Crystal; Symmetry; Functional; Result
Rb₄PoO₄; P1̄; DFT-r2SCAN; "hole effective mass at 17° from the c axis 8.6 m₀; effective mass of holes at 16° to the ac-plane normal 28 m₀; hole mass 14° off the a-axis 46 m₀"
ordered Ba₀.₀₆₂₅Sr₀.₀₆₂₅Ca₀.₈₇₅; Amm2; DFT-r2SCAN; "closest Ca–Ca contact distance 3.91 Å; minimum Sr–Ca interatomic distance 3.99 Å; minimum Ba–Ca interatomic distance 4.00 Å"
Y3MgRu; Fmmm; DFT-r2SCAN; "magnetisation μ_0M 0.019 T; spin polarisation P(E_F) 7 %"
K3PO3Se; P21/m; DFT-r2SCAN; "distance to the convex hull 0.0 meV/atom; crystal binding energy relative to isolated atoms 4.21 eV atom⁻¹; calculated density 2.77 g cm⁻³"